r2SCAN predicts that CuAuAl₂O₄ (#187) has a hole Frohlich coupling of 0.909, a hole polaron binding of 75 meV and a hole polaron mass of 1.2 m_e. r2SCAN predicts that Ca₄(CN₂)N₂ (#62) has a hole Frohlich coupling of 6.27. r2SCAN gives Y2Cr3O12 (Fddd) a hole Frohlich coupling of 7.01. r2SCAN predicts that Ba₃CrO₆ (#36) has a hole Frohlich coupling of 11.4.